Relaxed structures from a DFT study of Zr on Sc's site next to a vacancy of O in Sc2O3 (Ia-3)

They can include metastable forms and reference structures, such as a clean host or a free molecule. Learned potentials proposed many of the starting structures, and made any amorphous part.

A periodic cell (O95Sc63Zr, charge -1), relaxed in DD-r2SCAN (23.5% exact exchange):
159
Lattice="0 9.7988 9.7988 -9.7988 -9.7988 0 0 -9.7988 9.7988" pbc="T T T"
O -3.862 -3.406 1.175
O -6.068 -5.967 1.513
Sc -7.351 -7.352 2.446
Sc -2.487 -2.428 2.45
Sc -4.558 -4.899 2.454
Sc -0.337 -0.011 2.468
O -8.628 -8.723 3.394
O -6.075 -3.833 3.38
O -3.769 -1.056 3.432
O -5.966 -8.283 3.734
O -3.837 -6.415 3.732
O -1.079 -1.516 3.718
O -8.286 -6.061 3.828
O -3.413 -3.735 3.847
O -1.508 1.17 3.842
Sc -0.002 2.453 4.548
Sc -4.909 -2.446 4.555
Sc -7.351 -9.449 4.896
Sc -2.453 -5.236 4.885
Sc -7.35 -4.554 4.895
Sc -2.459 -0.344 4.895
Sc -4.905 -7.343 5.241
Sc -0.006 -2.446 5.241
O -8.291 -10.961 5.961
O -3.402 -8.621 5.956
O -6.421 -6.069 5.965
O -1.516 -3.724 5.959
O -3.388 1.167 5.963
O -8.738 -8.284 6.064
O -1.078 -6.385 6.052
O -5.944 -3.41 6.053
O -3.836 -1.513 6.075
O -1.071 3.38 6.059
O -8.642 -13.629 6.408
O -6.074 -8.733 6.405
O -3.748 -5.944 6.392
O -8.62 -3.845 6.401
O -1.164 -1.059 6.402
Sc -7.357 -12.248 7.348
Sc -9.452 -9.797 7.346
Sc -4.577 -9.795 7.334
Sc -2.475 -7.313 7.339
Sc -0.357 -4.889 7.343
Sc -7.311 -2.452 7.328
Sc -2.449 -2.444 7.348
Sc -0.339 4.89 7.339
Sc -7.35 -7.348 7.355
Sc -5.249 -4.904 7.353
Sc -4.541 0.002 7.353
Sc -2.45 2.452 7.351
O -1.165 -8.614 8.217
O -8.638 -15.761 8.282
O -6.091 -10.863 8.281
O -8.63 -5.973 8.286
O -3.728 -3.834 8.285
O -6.021 -1.066 8.287
O -1.164 1.059 8.283
O -8.745 -11.312 8.635
O -3.831 -8.298 8.626
O -5.957 -6.426 8.635
O -1.064 -3.375 8.635
O -8.586 -1.599 8.643
O -3.831 1.515 8.639
O -1.036 6.333 8.626
O -6.424 -13.539 8.731
O -3.474 -10.96 8.745
O -8.289 -8.639 8.732
O -1.516 -6.032 8.731
O -6.385 -3.748 8.731
O -3.369 -1.163 8.737
O -1.517 3.716 8.739
Sc -9.786 -17.128 9.428
Sc -4.891 -2.452 9.448
Sc 0 2.45 9.449
Sc -4.92 -12.262 9.462
Zr -2.301 -9.578 9.75
Sc -7.349 -15.051 9.796
Sc -7.356 -10.149 9.801
Sc -7.347 -5.244 9.807
Sc -2.448 -4.543 9.802
Sc -7.335 -0.367 9.805
Sc -2.448 0.353 9.802
Sc -2.446 5.252 9.803
Sc -0.048 7.443 10.049
Sc -4.899 2.45 10.15
Sc -4.884 -7.369 10.152
Sc -0.004 -2.446 10.151
O -8.29 -13.536 10.86
O -6.418 -8.639 10.865
O -1.06 -8.316 10.938
O -3.378 -6.066 10.867
O -8.252 -3.754 10.882
O -1.518 -1.161 10.865
O -6.406 1.161 10.87
O -3.387 3.735 10.864
O -8.739 -16.212 10.96
O -5.983 -11.316 10.965
O -8.74 -6.411 10.959
O -3.834 -3.388 10.966
O -5.959 -1.516 10.966
O -1.066 1.513 10.96
O -8.646 -10.862 11.311
O -3.745 -8.731 11.342
O -6.055 -5.974 11.315
O -1.164 -3.83 11.313
O -8.651 -1.072 11.32
O -3.736 1.064 11.314
O -1.177 6.049 11.3
Sc -9.452 -14.697 12.248
Sc -9.457 -4.863 12.224
Sc -7.363 -2.463 12.233
Sc -2.447 2.455 12.249
Sc -7.358 -12.243 12.255
Sc -5.253 -9.798 12.255
Sc -2.468 -7.367 12.255
Sc -7.355 -7.346 12.253
Sc -4.55 -4.902 12.252
Sc -2.451 -2.447 12.253
Sc -5.25 -0.004 12.253
Sc -0.356 0.005 12.253
O -8.645 -8.73 13.186
O -1.165 -5.965 13.182
O -6.058 -3.837 13.196
O -3.738 -1.068 13.186
O -1.172 3.853 13.167
O -8.742 -13.189 13.53
O -5.98 -8.282 13.545
O -3.834 -6.412 13.539
O -8.736 -3.38 13.538
O -1.065 -1.513 13.523
O -6.437 -10.964 13.641
O -8.294 -6.05 13.625
O -3.384 -3.735 13.636
O -6.41 -1.162 13.638
O -1.518 1.171 13.632
Sc -9.796 -7.346 14.361
Sc -4.894 -2.446 14.363
Sc -7.383 -9.45 14.727
Sc -2.445 -5.237 14.708
Sc -7.351 -4.551 14.696
Sc -2.453 -0.346 14.702
Sc -9.796 -12.244 15.046
Sc -4.909 -7.349 15.05
O -8.293 -10.971 15.783
O -6.413 -6.061 15.767
O -1.5 -3.73 15.77
O -8.737 -8.267 15.864
O -5.968 -3.384 15.868
O -3.832 -1.498 15.874
O -6.062 -8.736 16.218
O -3.736 -5.962 16.215
O -1.166 -1.055 16.162
Sc -7.368 -7.372 17.138
Sc -5.241 -4.895 17.154
Sc -2.369 -2.387 17.228
Sc -9.519 -9.899 17.3
O -3.729 -3.824 18.105
O -5.965 -6.413 18.437
O -8.287 -8.651 18.553

A periodic cell (O95Sc63Zr, charge +1), relaxed in r2SCAN:
159
Lattice="0 9.8338 9.8338 -9.8338 -9.8338 0 0 -9.8338 9.8338" pbc="T T T"
O -1.521 -1.177 1.062
O -3.848 -3.395 1.169
O -6.089 -5.984 1.521
Sc -7.371 -7.372 2.463
Sc -4.57 -4.919 2.454
Sc -2.461 -2.484 2.478
Sc -0.328 -0.007 2.491
O -8.664 -8.767 3.401
O -6.086 -3.846 3.398
O -3.746 -1.062 3.387
O -5.987 -8.316 3.744
O -3.853 -6.43 3.744
O -1.063 -1.518 3.744
O -3.398 -3.745 3.849
O -1.514 1.174 3.848
O -8.316 -6.084 3.855
Sc -9.829 -7.369 4.575
Sc -4.92 -2.457 4.565
Sc -7.375 -9.486 4.918
Sc -2.454 -5.264 4.903
Sc -7.375 -4.563 4.918
Sc -2.461 -0.35 4.921
Sc -9.831 -12.295 5.272
Sc -4.929 -7.368 5.254
O -8.313 -11.004 5.985
O -3.408 -8.653 5.978
O -6.438 -6.085 5.986
O -1.517 -3.752 5.981
O -3.401 1.17 5.982
O -8.765 -8.315 6.087
O -1.076 -6.442 6.084
O -5.981 -3.396 6.085
O -3.848 -1.518 6.081
O -1.068 3.404 6.088
O -8.665 -13.686 6.438
O -6.085 -8.768 6.433
O -3.755 -5.971 6.428
O -8.663 -3.849 6.435
O -1.169 -1.069 6.434
Sc -4.576 -9.839 7.342
Sc -2.492 -7.324 7.335
Sc -7.377 -12.292 7.373
Sc -9.482 -9.835 7.377
Sc -7.38 -7.376 7.375
Sc -5.276 -4.907 7.376
Sc -0.35 -4.916 7.373
Sc -7.368 -2.463 7.376
Sc -2.459 -2.46 7.374
Sc -4.565 0 7.377
Sc -2.458 2.458 7.379
Sc -0.346 4.914 7.377
O -8.665 -15.81 8.325
O -6.073 -10.906 8.315
O -8.66 -5.984 8.315
O -3.747 -3.854 8.315
O -6.089 -1.062 8.318
O -1.168 1.067 8.314
O -8.763 -11.355 8.665
O -3.815 -8.335 8.672
O -5.973 -6.443 8.664
O -1.066 -3.414 8.664
O -8.758 -1.531 8.662
O -3.85 1.519 8.664
O -1.067 6.437 8.664
O -6.437 -13.584 8.772
O -3.384 -11.004 8.773
O -8.311 -8.666 8.768
O -1.525 -6.124 8.759
O -6.435 -3.75 8.766
O -3.398 -1.171 8.764
O -1.516 3.749 8.767
Sc -9.816 -17.174 9.506
Sc -4.935 -12.313 9.486
Sc -4.916 -2.456 9.482
Sc -0.001 2.456 9.483
Sc -7.373 -15.099 9.84
Sc -7.375 -10.185 9.832
Sc -7.379 -5.27 9.833
Sc -2.459 -4.566 9.834
Sc -7.382 -0.352 9.835
Sc -2.459 0.351 9.832
Sc -2.458 5.268 9.832
Zr -2.49 -9.509 9.872
Sc -4.94 -7.345 10.196
Sc -9.814 -2.479 10.18
Sc 0 -2.459 10.185
Sc -4.919 2.456 10.183
O -8.314 -13.581 10.905
O -6.423 -8.663 10.903
O -3.393 -6.085 10.905
O -8.311 -3.752 10.899
O -1.518 -1.171 10.9
O -6.449 1.172 10.893
O -3.402 3.75 10.897
O -8.773 -16.266 11.018
O -5.983 -11.351 11.004
O -1.077 -8.335 10.991
O -8.764 -6.437 11.003
O -3.847 -3.398 11.002
O -5.99 -1.517 11.001
O -1.069 1.519 11.001
O -8.663 -10.899 11.35
O -3.745 -8.741 11.361
O -6.084 -5.981 11.352
O -1.169 -3.852 11.352
O -8.671 -1.075 11.353
O -3.753 1.067 11.35
O -1.166 5.985 11.352
Sc -9.48 -14.739 12.301
Sc -7.378 -12.292 12.291
Sc -5.288 -9.841 12.311
Sc -7.381 -7.375 12.297
Sc -2.453 -7.341 12.327
Sc -9.48 -4.921 12.295
Sc -4.563 -4.906 12.296
Sc -7.372 -2.461 12.296
Sc -2.457 -2.456 12.293
Sc -5.27 -0.002 12.288
Sc -0.353 0 12.288
Sc -2.461 2.458 12.285
O -8.665 -8.767 13.233
O -1.17 -5.976 13.239
O -6.085 -3.85 13.233
O -3.749 -1.065 13.234
O -1.17 3.851 13.231
O -8.766 -13.226 13.584
O -5.986 -8.314 13.587
O -3.849 -6.433 13.588
O -8.766 -3.4 13.582
O -1.068 -1.516 13.587
O -6.437 -10.998 13.685
O -8.316 -6.088 13.686
O -3.398 -3.746 13.687
O -6.437 -1.17 13.683
O -1.522 1.171 13.679
Sc -4.918 -2.459 14.398
Sc -0.003 2.452 14.396
Sc -2.457 -0.344 14.744
Sc -7.378 -9.475 14.754
Sc -2.463 -5.263 14.762
Sc -7.376 -4.565 14.752
Sc -9.828 -12.291 15.1
Sc -4.922 -7.375 15.112
O -8.311 -11.003 15.82
O -6.445 -6.088 15.825
O -1.517 -3.74 15.818
O -8.778 -8.323 15.924
O -5.983 -3.399 15.921
O -3.847 -1.514 15.924
O -6.094 -8.763 16.278
O -3.751 -5.982 16.274
O -1.166 -1.052 16.279
Sc -9.467 -9.863 17.198
Sc -7.386 -7.374 17.211
Sc -5.273 -4.921 17.21
Sc -2.449 -2.475 17.195
O -3.749 -3.843 18.147
O -5.993 -6.441 18.5
O -8.391 -8.671 18.599

A periodic cell (O95Sc63Zr, net moment 1 μB), relaxed in r2SCAN:
159
Lattice="0 9.8338 9.8338 -9.8338 -9.8338 0 0 -9.8338 9.8338" pbc="T T T"
O -3.872 -3.416 1.175
O -6.09 -5.985 1.518
Sc -7.372 -7.377 2.459
Sc -4.574 -4.919 2.463
Sc -2.498 -2.447 2.462
Sc -0.321 -0.014 2.491
O -8.652 -8.761 3.408
O -6.096 -3.849 3.396
O -3.776 -1.056 3.436
O -5.981 -8.314 3.747
O -3.851 -6.437 3.747
O -1.079 -1.524 3.716
O -8.315 -6.084 3.846
O -3.419 -3.745 3.86
O -1.511 1.175 3.861
Sc -9.829 -7.373 4.57
Sc -4.926 -2.455 4.572
Sc -7.371 -9.483 4.918
Sc -2.463 -5.261 4.909
Sc -7.377 -4.568 4.915
Sc -2.467 -0.346 4.916
Sc -4.92 -7.371 5.265
Sc -0.005 -2.458 5.262
O -8.318 -11.003 5.98
O -3.405 -8.66 5.982
O -6.439 -6.09 5.984
O -1.521 -3.742 5.98
O -3.4 1.172 5.985
O -8.766 -8.314 6.089
O -1.076 -6.425 6.081
O -5.976 -3.409 6.083
O -3.852 -1.52 6.097
O -1.069 3.396 6.085
O -8.671 -13.681 6.432
O -6.088 -8.769 6.434
O -3.753 -5.976 6.429
O -8.659 -3.852 6.431
O -1.169 -1.064 6.422
Sc -7.381 -12.293 7.373
Sc -9.483 -9.834 7.373
Sc -4.583 -9.835 7.357
Sc -7.376 -7.375 7.379
Sc -2.471 -7.353 7.364
Sc -5.27 -4.917 7.377
Sc -0.358 -4.909 7.372
Sc -7.354 -2.459 7.363
Sc -2.459 -2.454 7.375
Sc -4.56 0.001 7.379
Sc -2.459 2.46 7.38
Sc -0.343 4.908 7.37
O -8.668 -15.818 8.313
O -6.09 -10.905 8.315
O -1.175 -8.716 8.287
O -8.66 -5.988 8.314
O -3.744 -3.851 8.315
O -6.067 -1.066 8.316
O -1.169 1.065 8.313
O -1.053 6.406 8.648
O -8.77 -11.353 8.664
O -3.856 -8.335 8.664
O -5.977 -6.442 8.665
O -1.067 -3.395 8.665
O -8.698 -1.547 8.651
O -3.848 1.521 8.668
O -6.443 -13.586 8.767
O -3.42 -11.014 8.771
O -8.315 -8.667 8.768
O -1.521 -6.077 8.767
O -6.427 -3.752 8.765
O -3.389 -1.168 8.77
O -1.519 3.744 8.771
Sc -9.818 -17.195 9.467
Sc -4.934 -12.309 9.492
Sc -4.912 -2.459 9.481
Sc 0 2.458 9.482
Sc -7.376 -15.106 9.834
Sc -7.379 -10.187 9.835
Zr -2.396 -9.562 9.844
Sc -7.373 -5.268 9.837
Sc -2.457 -4.562 9.836
Sc -7.366 -0.358 9.836
Sc -2.458 0.354 9.836
Sc -2.456 5.277 9.838
Sc -9.818 -2.445 10.122
Sc -4.919 -7.374 10.189
Sc -0.002 -2.456 10.188
Sc -4.915 2.459 10.187
O -8.319 -13.585 10.899
O -6.433 -8.665 10.901
O -3.389 -6.093 10.905
O -8.294 -3.758 10.911
O -1.522 -1.168 10.905
O -6.434 1.168 10.903
O -3.396 3.749 10.901
O -8.776 -16.277 11.002
O -5.996 -11.359 11.004
O -1.06 -8.367 10.992
O -8.771 -6.431 11.001
O -3.85 -3.4 11.006
O -5.982 -1.519 11.003
O -1.067 1.52 11.003
O -1.175 6.06 11.338
O -8.67 -10.899 11.353
O -3.743 -8.767 11.36
O -6.081 -5.988 11.353
O -1.17 -3.848 11.355
O -8.677 -1.078 11.352
O -3.748 1.068 11.354
Sc -9.483 -14.749 12.292
Sc -7.383 -12.292 12.296
Sc -5.276 -9.841 12.3
Sc -7.381 -7.372 12.294
Sc -2.464 -7.378 12.317
Sc -9.489 -4.894 12.281
Sc -4.563 -4.916 12.293
Sc -7.379 -2.466 12.285
Sc -2.458 -2.457 12.296
Sc -5.268 -0.002 12.294
Sc -0.356 0.003 12.295
Sc -2.458 2.462 12.291
O -8.67 -8.761 13.232
O -1.17 -5.987 13.229
O -6.083 -3.853 13.236
O -3.747 -1.068 13.236
O -1.175 3.866 13.22
O -8.774 -13.234 13.581
O -5.991 -8.312 13.584
O -3.847 -6.442 13.583
O -8.768 -3.393 13.582
O -1.067 -1.516 13.584
O -6.454 -11.002 13.685
O -8.322 -6.077 13.678
O -3.397 -3.751 13.685
O -6.433 -1.169 13.686
O -1.522 1.175 13.686
Sc -4.917 -2.46 14.402
Sc -0.001 2.463 14.401
Sc -7.378 -4.564 14.748
Sc -7.389 -9.478 14.757
Sc -2.458 -5.268 14.755
Sc -2.458 -0.351 14.753
Sc -9.83 -12.291 15.103
Sc -4.922 -7.378 15.106
O -8.319 -11.002 15.82
O -6.44 -6.086 15.818
O -1.516 -3.748 15.814
O -8.776 -8.313 15.925
O -5.986 -3.398 15.923
O -3.848 -1.519 15.926
O -6.088 -8.768 16.272
O -3.75 -5.982 16.27
O -1.172 -1.067 16.269
Sc -7.38 -7.384 17.203
Sc -5.27 -4.918 17.21
Sc -2.432 -2.463 17.218
Sc -9.492 -9.866 17.252
O -3.746 -3.849 18.156
O -5.986 -6.438 18.499
O -8.317 -8.67 18.608

A periodic cell (O95Sc63Zr, charge -1), relaxed in r2SCAN:
159
Lattice="0 9.8338 9.8338 -9.8338 -9.8338 0 0 -9.8338 9.8338" pbc="T T T"
O -3.878 -3.42 1.184
O -6.091 -5.986 1.519
Sc -7.377 -7.379 2.456
Sc -4.575 -4.917 2.464
Sc -2.499 -2.443 2.462
Sc -0.336 -0.013 2.476
O -8.656 -8.757 3.406
O -6.1 -3.848 3.392
O -3.78 -1.056 3.444
O -5.984 -8.313 3.746
O -3.852 -6.44 3.744
O -1.081 -1.525 3.724
O -8.315 -6.084 3.844
O -3.427 -3.747 3.866
O -1.514 1.176 3.859
Sc -4.927 -2.455 4.57
Sc -0.001 2.46 4.564
Sc -7.376 -9.482 4.913
Sc -2.463 -5.257 4.904
Sc -7.378 -4.569 4.913
Sc -2.469 -0.346 4.911
Sc -4.923 -7.37 5.262
Sc -0.006 -2.454 5.26
O -8.32 -11.002 5.979
O -3.413 -8.649 5.975
O -6.445 -6.092 5.984
O -1.521 -3.737 5.978
O -3.4 1.173 5.983
O -8.771 -8.313 6.088
O -1.08 -6.411 6.076
O -5.965 -3.42 6.077
O -3.852 -1.519 6.098
O -1.072 3.391 6.083
O -8.671 -13.68 6.431
O -6.097 -8.766 6.428
O -3.759 -5.964 6.418
O -8.649 -3.859 6.426
O -1.17 -1.061 6.423
Sc -7.383 -12.292 7.374
Sc -9.484 -9.833 7.372
Sc -4.593 -9.831 7.358
Sc -7.377 -7.374 7.381
Sc -2.483 -7.341 7.364
Sc -5.27 -4.921 7.378
Sc -0.359 -4.907 7.369
Sc -7.34 -2.459 7.354
Sc -2.458 -2.453 7.373
Sc -4.556 0.002 7.379
Sc -2.459 2.461 7.378
Sc -0.342 4.908 7.365
O -8.667 -15.816 8.311
O -6.113 -10.9 8.311
O -1.175 -8.657 8.255
O -8.659 -5.991 8.314
O -3.74 -3.85 8.313
O -6.046 -1.067 8.316
O -1.17 1.061 8.312
O -8.778 -11.353 8.664
O -3.852 -8.326 8.656
O -5.976 -6.448 8.664
O -1.066 -3.388 8.664
O -8.629 -1.598 8.671
O -3.848 1.521 8.669
O -1.036 6.359 8.658
O -6.448 -13.586 8.765
O -3.481 -10.998 8.781
O -8.318 -8.668 8.766
O -1.522 -6.058 8.764
O -6.411 -3.758 8.765
O -3.381 -1.168 8.77
O -1.524 3.729 8.772
Sc -9.819 -17.19 9.461
Sc -4.936 -12.305 9.496
Sc -4.909 -2.461 9.479
Sc 0 2.459 9.481
Sc -7.375 -15.106 9.831
Sc -7.382 -10.187 9.836
Zr -2.327 -9.593 9.794
Sc -7.373 -5.265 9.842
Sc -2.457 -4.559 9.837
Sc -7.362 -0.369 9.841
Sc -2.457 0.356 9.837
Sc -2.456 5.272 9.838
Sc -0.039 7.454 10.094
Sc -4.904 -7.391 10.189
Sc -0.004 -2.455 10.189
Sc -4.917 2.459 10.188
O -8.32 -13.584 10.897
O -6.439 -8.667 10.9
O -3.39 -6.09 10.904
O -8.28 -3.766 10.919
O -1.525 -1.167 10.901
O -6.431 1.167 10.906
O -3.399 3.746 10.901
O -8.773 -16.272 11
O -6.004 -11.359 11.005
O -1.061 -8.348 10.979
O -8.774 -6.434 11
O -3.851 -3.4 11.007
O -5.979 -1.522 11.006
O -1.068 1.519 11.001
O -1.181 6.071 11.342
O -8.675 -10.898 11.352
O -3.751 -8.769 11.378
O -6.078 -5.992 11.355
O -1.17 -3.847 11.353
O -8.68 -1.076 11.362
O -3.748 1.065 11.355
Sc -9.485 -14.75 12.292
Sc -7.384 -12.287 12.298
Sc -5.273 -9.835 12.298
Sc -7.381 -7.372 12.296
Sc -2.477 -7.393 12.305
Sc -9.489 -4.882 12.27
Sc -4.564 -4.919 12.296
Sc -7.387 -2.473 12.277
Sc -2.459 -2.456 12.297
Sc -5.27 -0.005 12.297
Sc -0.359 0.004 12.296
Sc -2.456 2.464 12.293
O -8.674 -8.763 13.232
O -1.171 -5.984 13.229
O -6.08 -3.854 13.243
O -3.749 -1.07 13.231
O -1.178 3.869 13.214
O -8.776 -13.236 13.577
O -5.998 -8.31 13.59
O -3.85 -6.435 13.586
O -8.769 -3.392 13.584
O -1.066 -1.519 13.569
O -6.461 -11.004 13.691
O -8.322 -6.074 13.676
O -3.395 -3.746 13.687
O -6.432 -1.168 13.69
O -1.524 1.177 13.683
Sc -9.831 -7.372 14.409
Sc -4.911 -2.455 14.414
Sc -7.376 -4.565 14.749
Sc -7.406 -9.48 14.776
Sc -2.453 -5.256 14.762
Sc -2.462 -0.349 14.755
Sc -9.832 -12.289 15.1
Sc -4.925 -7.375 15.105
O -8.32 -11.009 15.834
O -6.436 -6.084 15.821
O -1.504 -3.743 15.822
O -8.771 -8.294 15.922
O -5.986 -3.396 15.928
O -3.849 -1.502 15.931
O -1.17 -1.055 16.223
O -6.086 -8.769 16.276
O -3.747 -5.98 16.273
Sc -7.393 -7.396 17.198
Sc -5.26 -4.911 17.217
Sc -9.539 -9.928 17.346
Sc -2.375 -2.393 17.291
O -3.741 -3.841 18.172
O -5.984 -6.436 18.501
O -8.315 -8.68 18.618
